gaseous BMeBr, name: bromo(methyl)boron by B2GP-PLYP-D3(BJ)//ωB97X-D3(BJ) (remark: not checked against measurements) → VIE 7.91 eV, EA_v 0.24 eV, EA_ad 0.69 eV, anion vertical electron detachment energy (VEDE) 1.37 eV
Ti-doped monoclinic ZrO2 (P21/c) with 6.25% of cation sites substituted, clamped to the polar phase's (001) plane at 0% biaxial strain, in its own lowest orientation, one quasi-random Zr30Ti2O64 cell by r²SCAN+rVV10 → Q_Bader(Ti), mean 2.35 e, Q_Bader(Zr), mean 2.68 e, Q_Bader(O), mean -1.33 e